{"compound": "one vanadium atom on free-standing graphene with a double vacancy whose 4 edge atoms are replaced by oxygen", "system": "relaxed adsorption geometry", "method": "r2SCAN+rVV10", "remark": "the spin state depends on the k-mesh", "Hirshfeld moment on V [μB]": 3.27, "total magnetisation [μB]": 4}